DFT (LDA) run on RbSnAs [P3m1] finished: lowest zone-center optical phonon frequency (negative if imaginary) = 73.86 cm-1
HISS run on MgRh2NiC [P4/mmm], (110) biaxial strain, ε = -2.4% finished: lowest zone-center optical phonon frequency (negative if imaginary) = 101.9 cm-1
DFT-PBEsol run on BeCd2O3 [Imm2] finished: lowest zone-center optical phonon frequency (negative if imaginary) = 64.52 cm-1
DFT-r2SCAN run on Rh2CuSn [Fm-3m], on the lattice of Rh2CuGe finished: lowest zone-center optical phonon frequency (negative if imaginary) = 221.9 cm-1
DFT-r2SCAN run on Na3VS3Se [R3m], cell parameters taken from Ag3VS3Se finished: lowest zone-center optical phonon frequency (negative if imaginary) = -107.5 cm-1
DFT-PBEsol run on ZnIn2SnN4 [I-42m] finished: lowest zone-center optical phonon frequency (negative if imaginary) = 125.5 cm-1
DFT-PBEsol run on YNi3Au2 [P6/mmm] finished: lowest zone-center optical phonon frequency (negative if imaginary) = -33.40 cm-1
SevenNet-0 (machine-learned potential) run on Hf2SnTiO8 [Cmm2] finished: lowest zone-center optical phonon frequency (negative if imaginary) = 92.46 cm-1
PET-OMAD-S (machine-learned potential) run on Cd2Zn2SSe3 [P3m1] finished: lowest zone-center optical phonon frequency (negative if imaginary) = 28.78 cm-1, average lattice thermal conductivity at 300 K = 5.031 W m-1 K-1, basal-plane (⊥ c) lattice thermal conductivity at T = 300 K = 5.713 W m-1 K-1, lattice thermal conductivity in the c direction at 300 K = 3.667 W m-1 K-1, isotropic average of the lattice thermal conductivity tensor at 300 K in the absence of isotopic disorder = 5.197 W m-1 K-1
DFT-HSE06 run on ZrTiNi2Ge4 [P4mm], P = 10 GPa finished: lowest zone-center optical phonon frequency (negative if imaginary) = 107.2 cm-1
DFT-r2SCAN run on Mg3Zn3S2Te3Se [Cm] finished: lowest zone-center optical phonon frequency (negative if imaginary) = 40.42 cm-1, ε_∞ (isotropic average) = 5.601, isotropically averaged refractive index n(λ → ∞) = 2.367
optB88-vdW run on OsOI2 [Immm] finished: lowest zone-center optical phonon frequency (negative if imaginary) = 61.58 cm-1
DFT-HSE06 run on Co2NiAl3 [C2/m], -4.5% biaxial strain in the (001) plane finished: lowest zone-center optical phonon frequency (negative if imaginary) = 196.8 cm-1
DFT-PBEsol run on Ni2In-type MnCoGe finished: lowest zone-center optical phonon frequency (negative if imaginary) = 98.75 cm-1
DFT-r2SCAN run on Hf4Cr [I4/m], cell parameters taken from Ta4Cr finished: lowest zone-center optical phonon frequency (negative if imaginary) = 44.78 cm-1
DFT-r2SCAN run on Pt4Au [I4/m] finished: lowest zone-center optical phonon frequency (negative if imaginary) = 86.80 cm-1
DFT (LDA) run on CdPbO3 [R-3] finished: lowest zone-center optical phonon frequency (negative if imaginary) = 91.85 cm-1
DFT-PBEsol run on SrZn2GaSi [I4mm] finished: lowest zone-center optical phonon frequency (negative if imaginary) = 80.66 cm-1, phonon-limited basal-plane resistivity at 300 K = 12.23 μΩ-cm, ρ_c (phonon-limited, 300 K) = 24.96 μΩ-cm, EPC constant λ = 0.306, mean free path of electrons at 300 K = 13.67 nm
DFT-r2SCAN run on Ca2LaNbO6 [R3] finished: lowest zone-center optical phonon frequency (negative if imaginary) = 131.9 cm-1, ε_∞ (isotropic average) = 4.149, isotropically averaged refractive index n(λ → ∞) = 2.037, birefringence (n_e − n_o) = -0.050
DFT-r2SCAN run on Ga2B4As3Sb3 [P3m1], +2% biaxial strain in the (0001) plane finished: lowest zone-center optical phonon frequency (negative if imaginary) = 50.59 cm-1
vdW-DF2 run on L12 Pd3Sn, (001) biaxial strain, ε = +2.4% finished: lowest zone-center optical phonon frequency (negative if imaginary) = 61.27 cm-1
PET-OMat-S+D3(BJ) (machine-learned potential) run on aluminum orthoarsenate [Cmmm] finished: lowest zone-center optical phonon frequency (negative if imaginary) = 138.0 cm-1, average lattice thermal conductivity at 300 K = 46.41 W m-1 K-1, isotropic average of the lattice thermal conductivity tensor at 300 K in the absence of isotopic disorder = 46.50 W m-1 K-1
vdW-DF3-opt2 run on Cs2AuBr [Fm-3m] finished: lowest zone-center optical phonon frequency (negative if imaginary) = 51.16 cm-1
DFT-PBEsol run on Cs5AgCl4 [I4/mmm] finished: lowest zone-center optical phonon frequency (negative if imaginary) = 15.57 cm-1